Calculated properties

Formula	Case	Functional	Remark	Result
H-transfer step from adsorbed CH3C(O)2CHC(CH3)O to the Ir(100) surface, CH3C(O)2CHC(CH3)O* → CH3C(O)2CHC(CH2)O* + H*	-	harmonic transition-state theory on optB88-vdW//rev-vdW-DF2	the same calculation in rev-vdW-DF2 missed its lab check on barriers	log₁₀ of the forward rate constant kf (s⁻¹) at 200 °C 9.3; log₁₀ of the forward rate constant kf (s⁻¹) at 300 °C 10.0; log₁₀ of the forward rate constant kf (s⁻¹) at 400 °C 10.5; log10 of the reverse reaction rate per site in s⁻¹ at unit coverages and 300 °C 3.5
reaction Ru(dmbd)(CO)3* → Ru(CH3C(CH)C(CH2)CH3)(CO)3* + H* on Ru(10-15) precovered with 11.8 H per nm²	1.69 nm² cell, dmbd: 2,3-dimethylbutadiene	harmonic transition-state theory on r²SCAN+rVV10//rev-vdW-DF2	the same calculation in rev-vdW-DF2 missed its lab check on clean surfaces' barriers; an adsorbed state may be short-lived; it may split as it lands; may be too fast, as any rise to the separated fragments isn't counted	log₁₀ of the forward rate constant kf (s⁻¹) at 200 °C 4.3; log₁₀ of the forward rate constant kf (s⁻¹) at 300 °C 5.6; log₁₀ of the forward rate constant kf (s⁻¹) at 400 °C 6.6
reaction HiPr-amd* → iPr-amd* + H* on Al-terminated NiAl(100)	HiPr-amd: N,N'-diisopropylacetamidine, iPr-amd: N,N'-diisopropylacetamidinate	harmonic transition-state theory on optB88-vdW//rev-vdW-DF2	the same calculation in rev-vdW-DF2 missed its lab check on barriers	log₁₀ of the forward rate constant kf (s⁻¹) at 200 °C 5.2; log₁₀ of the forward rate constant kf (s⁻¹) at 300 °C 6.8; log₁₀ of the forward rate constant kf (s⁻¹) at 400 °C 7.9; log10 of the reverse reaction rate per site in s⁻¹ at unit coverages and 300 °C -0.9; log10 of the reaction probability per gas-surface collision at 300 °C 0.0
CHCCHCCHO* + O* → CHCCHCCO* + OH* on Rh(100)	-	harmonic transition-state theory on rev-vdW-DF2	this method missed its lab check on barriers	log10 of the forward rate constant in site⁻¹ s⁻¹ at 200 °C and unit coverages 0.5; log10 of the forward rate constant in site⁻¹ s⁻¹ at 300 °C and unit coverages 2.8; log10 of the forward rate constant in site⁻¹ s⁻¹ at 400 °C and unit coverages 4.4; log10 of the reverse reaction rate per site in s⁻¹ at unit coverages and 300 °C 2.0
the reaction HCOOH* → COOH* + H* on Mo(110) precovered with 1.1 PhMe per nm²	1.75 nm² cell	harmonic transition-state theory on RPBE//rev-vdW-DF2	the barrier may be too high, as the path starts above the reactants' lowest state	log₁₀ of the forward rate constant kf (s⁻¹) at 200 °C 12.5; log₁₀ of the forward rate constant kf (s⁻¹) at 300 °C 12.7; log₁₀ of the forward rate constant kf (s⁻¹) at 400 °C 12.8; log10 of the reverse reaction rate per site in s⁻¹ at unit coverages and 300 °C 6.3
the reaction AlCl3* → AlCl2* + Cl* on Al-terminated RuAl(100) precovered with 11.2 CO per nm²	1.07 nm² cell	harmonic transition-state theory on r²SCAN+rVV10//rev-vdW-DF2	the same calculation in rev-vdW-DF2 missed its lab check on clean surfaces' barriers; it may split as it lands; the saddle has no imaginary mode on a rigid slab; the layer rearranges into a higher form than its reference, and a lower one may exist; may be too fast, as any rise to the separated fragments isn't counted	log₁₀ of the forward rate constant kf (s⁻¹) at 200 °C -2.1; log₁₀ of the forward rate constant kf (s⁻¹) at 300 °C 0.0; log₁₀ of the forward rate constant kf (s⁻¹) at 400 °C 1.5